First-principles data

At the r2SCAN+U+rVV10 level, Cr1 F7 Sn1 (P2₁/c, #14) shows a calculated least direct gap of 3.72 eV.